Computed values

CuAu-ordered AlGaAs₂ [P4̄m2]
functional: LDA
calculated band gap: 1.10 eV

RbKHg₂F₆ [P4/mmm]
functional: SevenNet-l3i5 (machine-learned potential)
wavenumber of the lowest-lying optical phonon at the Brillouin zone centre (negative if imaginary): -72.15 cm⁻¹